Computed values

HSE predicts that antiperovskite Ca$_3$SnO has a theoretical bandgap of 0.41 eV.

r2SCAN+rVV10 gives the point defect N$_\text{O}$ (5-fold site) in Rb$_3$FeO$_3$ (No. 12) (sublattice concentration 1/12) a total spin magnetic moment of the cell of 1 Bohr magnetons and a max. atomic spin moment m$_s$ of 3.661 Bohr magnetons.

GGA-PBEsol gives the point defect Pb$_\text{Ge}$ in HfTaGe (No. 139) (sublattice concentration 1/10) a ΔE$_{sub}$ of 2.23 eV.

GGA-PBEsol predicts that an isolated sheet of Zr$_6$PS$_9$Te$_2$ (two widely spaced dopants) has a theoretical largest energy gap near the Fermi level of 0.593 eV and a theoretical energy gap between occupied and unoccupied states of 0.593 eV.

GGA-PBEsol predicts that the (0001) surface of Ir4Co (R-3m) (10.8 Å film) has a nearest-neighbor distance averaged over all atoms of 2.609 Å, a film thickness t from the outermost nuclear positions of 8.459 Å and a shortest nearest-neighbor distance of 2.560 Å.

GGA-PBEsol predicts that MgZrSb (No. 129) has an elastic modulus C$_{33}$ of 163.1 GPa, an elastic modulus C$_{44}$ of 34.18 GPa, a Poisson's ratio (Voigt–Reuss–Hill average) of 0.274, an isotropic aggregate V$_P$ of 4.720 km s⁻¹, a transverse acoustic velocity v$_T$ in polycrystalline form of 2.634 km s⁻¹ and a Debye temperature from elastic constants of 308.4 K.

GGA-PBEsol predicts that Ge substituting for Bi (4-fold site) in Ba2Pd4SbBi3 (C222) (1 in 9) has a near-Fermi-level density of states (DOS, window half-width ≈ 0.4 eV) of 0.516 states/eV per atom.

OFR2 predicts that the point defect Nb$_\text{Zr}$ in ordered Hf$_{0.5}$Zr$_{0.5}$Ag (No. 99) (with 10% niobium) has a near-Fermi-level density of states (DOS, window half-width ≈ 0.4 eV) of 0.531 states/eV per atom.

optB88-vdW gives the point defect Bi$_\text{S}$ in 2H-NbS$_2$ (sublattice concentration 1/16) (remark: doubtful: it includes the strain energy of another functional's geometry) a ΔE$_{sub}$ of 2.39 eV.

OFR2 gives Cr$_4$GeC$_2$As (No. 187) a near-Fermi-level density of states (DOS, window half-width ≈ 0.2 eV) of 0.806 states/eV per atom, a degree of spin polarisation around E$_F$ of 10.49 % and a max. atomic spin moment m$_s$ of 1.236 Bohr magnetons.

HSE gives the SrAg$_2$GaS$_4$ (100) surface (No. 121) (d$_{slab}$ = 16.8 Å) (remark: doubtful: the cells may differ in a second way, such as a distortion that only some of them made, so their differences needn't come from the stated change) a near-Fermi-level density of states (DOS, window half-width ≈ 0.2 eV) of 0.312 states/eV per atom.

r²SCAN gives V3C (Cmcm) a near-Fermi-level density of states (DOS, window half-width ≈ 0.2 eV) of 0.483 states/eV per atom.

HSE predicts that the neutral point defect Ca$_\text{i}$ in CaPdRhGe$_2$ (No. 119) (25-atom supercell, referenced to the pure elements) (remark: doubtful: it includes the strain energy of another functional's geometry) has a formation enthalpy of 3.90 eV.

r2SCAN+D3(BJ)-ATM predicts that MgRhSi$_2$ (No. 63) has a formation energy from the elements of -0.54 eV/atom.

optB86b-vdW predicts that the point defect As$_\text{Se}$ (3-fold site) in BaSiSe$_3$ (No. 12) (with 4.17% arsenic) has a total spin magnetic moment of the cell of 1.003 Bohr magnetons and a max. atomic spin moment m$_s$ of 0.298 Bohr magnetons.

PET-OMat-S (machine-learned potential) gives BeTl2GeTe4 (I-42m) (remark: without LO-TO splitting) a highest phonon wavenumber at q = 0 (without LO–TO splitting) of 412 1/cm.

GGA-PBEsol gives the point defect Hf$_\text{Ti}$ in Ti$_2$GaC MAX phase (sublattice concentration 1/16) a near-Fermi-level density of states (DOS, window half-width ≈ 0.4 eV) of 0.379 states/eV per atom.

BEEF-vdW predicts that a neutral Al vacancy in Mg6GaAl (P4/mmm) (64-atom cell) has a near-Fermi-level density of states (DOS, window half-width ≈ 0.4 eV) of 0.388 states/eV per atom.

PET-OMat-S (machine-learned potential) gives SnGeSi$_4$ (No. 119) (remark: without LO-TO splitting) a highest phonon wavenumber at q = 0 (without LO–TO splitting) of 451 1/cm.

r2SCAN+SOC gives Mg substituting for Ba (next to 8 Ba, 4 Ca and 2 Sr) in Ba2SrCa (P4mm) (1 in 16) (remark: doubtful: it includes the strain energy of another functional's geometry) a ΔE$_{sub}$ of 0.39 eV.

PBEsol+DMFT predicts that the VCo$_4$Al$_5$ (101) surface (No. 123) (d$_{slab}$ = 8.3 Å) has a largest lasting magnetic moment of any d shell in the paramagnetic regime of 1.085 Bohr magnetons, a largest instantaneous d-shell magnetic moment of 2.118 Bohr magnetons and a ratio of the quasiparticle effective mass to the band mass of 2.584.

r2SCAN-L predicts that the point defect Sb$_\text{Te}$ (site 3 of 3) in ordered HfSSe$_{0.25}$Te$_{0.75}$ (No. 1) (sublattice concentration 1/6) (remark: doubtful: the average over energy may be far from the value at the Fermi level itself, and can even change the other way) has a near-Fermi-level density of states (DOS, window half-width ≈ 0.4 eV) of 0.158 states/eV per atom.

r2SCAN+rVV10 gives the neutral point defect V$_\text{Fe}$ (next to 8 Fe) in Fe$_{11}$Ge$_5$ (No. 221) (cell size N$_{atoms}$ = 32) a near-Fermi-level density of states (DOS, window half-width ≈ 0.4 eV) of 0.584 states/eV per atom, a degree of spin polarisation around E$_F$ of -37.32 %, a total spin magnetic moment of the cell of 49.26 Bohr magnetons and a max. atomic spin moment m$_s$ of 2.969 Bohr magnetons.

HSE gives the Sc$_3$CuZn$_3$Si$_2$ (10-10) surface (No. 189) (d$_{slab}$ = 5.5 Å) a near-Fermi-level density of states (DOS, window half-width ≈ 0.2 eV) of 0.455 states/eV per atom.